- orthorhombic KFeO2 (#61): DFT (LDA) (remark: in its own antiferromagnetic order) magnetic moment 0.00 μB per atom